DFT results

GaAl<sub>2</sub>Sb<sub>3</sub> (010) surface [Cc], 6.5 Å film
functional: HSE06
CBM depth below vacuum: 4.67 eV

ZnMoO4, sheet
functional: PBEsol
CBM depth below vacuum: 4.63 eV

BZO (11-20) surface [R-3c], 11.8 Å film
functional: r2SCAN
CBM depth below vacuum: 2.11 eV

KGdTe4 [P4/nbm], (100) surface, 13.5 Å film
functional: HSE12s
CBM depth below vacuum: 3.64 eV

Rb<sub>2</sub>CdF<sub>4</sub> (001) surface [I4/mmm], 20.7 Å film
functional: PBEsol
CBM depth below vacuum: 1.93 eV

KAsF6 [C2/m], (001) surface, 4.2 Å film
functional: HSE06
CBM depth below vacuum: 2.47 eV

AuAsO<sub>4</sub> (100) surface [I-4], 6.0 Å film
functional: r2SCAN+D3(BJ)
CBM depth below vacuum: 6.02 eV

Mo<sub>2</sub>RuTe<sub>4</sub> (010) surface [P-1], 13.9 Å film
functional: SCAN+rVV10
CBM depth below vacuum: 4.44 eV

BeZnS2 [Pna21], (100) surface, 9.3 Å film
functional: PBEsol
CBM depth below vacuum: 3.00 eV

CdHg<sub>4</sub>S<sub>2</sub>Se<sub>3</sub> (010) surface [Imm2], 8.5 Å film
functional: r2SCAN
CBM depth below vacuum: 4.72 eV

Sn2ZnO3 [Pmn21], sheet, 2 layers
functional: rVV10
CBM depth below vacuum: 3.48 eV

gallium tantalate (110) surface [Pnc2], 8.5 Å film
functional: PBEsol
CBM depth below vacuum: 5.05 eV

LiYI<sub>4</sub> [P2/m], sheet, 2 layers
functional: mTASK
CBM depth below vacuum: 2.90 eV

PbMn<sub>2</sub>O<sub>6</sub> (11-20) surface [P-31m], 4.9 Å film
functional: HSE06
remark: not the ground state
CBM depth below vacuum: 5.80 eV

tetragonal yttrium niobate (001) surface, 5.4 Å film
functional: PBEsol
CBM depth below vacuum: 3.03 eV

Ge2STe [P21/m], (010) surface, 4.0 Å film
functional: HISS
CBM depth below vacuum: 3.95 eV

MgZn<sub>4</sub>S<sub>4</sub>Se (100) surface [Imm2], 7.7 Å film
functional: HSE06
CBM depth below vacuum: 3.21 eV

Mo<sub>3</sub>S<sub>5</sub>Te, P<sub>S</sub> (site 3 of 5) in a sheet, 1 in 15
functional: LDA
remark: doubtful
CBM depth below vacuum: 5.21 eV

BaMgBi<sub>2</sub> (100) surface [P4/nmm], 4.7 Å film
functional: HISS+SOC
CBM depth below vacuum: 2.83 eV

Ca<sub>2</sub>MnBr<sub>6</sub> [C2/m], sheet, 1 layer
functional: LDA
CBM depth below vacuum: 4.48 eV

CdI2-type calcium iodide, sheet, 4 layers
functional: LDA
CBM depth below vacuum: 3.25 eV

cobalt(II) hexafluoroantimonate [P-1], sheet, 1 layer
functional: GAM
CBM depth below vacuum: 7.41 eV

Sn<sub>4</sub>PtS<sub>3</sub>Se<sub>7</sub> [Cm], sheet, 1 layer
functional: SCAN+rVV10
remark: doubtful
CBM depth below vacuum: 5.07 eV

Ba<sub>2</sub>HfOS<sub>3</sub> (010) surface [Immm], 7.5 Å film
functional: HSE06
CBM depth below vacuum: 2.33 eV

scandium(III) selenide (010) surface [P2<sub>1</sub>/m], 3.8 Å film
functional: r2SCAN+D3(BJ)-ATM
CBM depth below vacuum: 4.17 eV

BeAg2SnTe4 (100) [I-42m, No. 121], 12.1 Å thick film
functional: SOGGA
CBM depth below vacuum: 4.32 eV

Ge<sub>2</sub>Bi<sub>2</sub>Se<sub>5</sub>, sheet
functional: PBEsol
CBM depth below vacuum: 4.88 eV

Bi<sub>2</sub>Sb<sub>4</sub>S<sub>4</sub>Te<sub>5</sub> [Cm], sheet, 1 layer
functional: optPBE-vdW
CBM depth below vacuum: 4.78 eV

Sr<sub>3</sub>AsSb (100) surface [Pmmn], 9.5 Å film
functional: PBEsol
CBM depth below vacuum: 2.67 eV

TiVO<sub>4</sub> (100) surface [Pmma], 3.8 Å film
functional: HSE06
remark: doubtful
CBM depth below vacuum: 4.35 eV

CsSmS<sub>2</sub> (11-20) surface [R-3m], 4.2 Å film
functional: r2SCAN
CBM depth below vacuum: 4.16 eV

BaScAuS<sub>3</sub> (010) surface [P2<sub>1</sub>/m], 5.9 Å film
functional: LDA
CBM depth below vacuum: 3.78 eV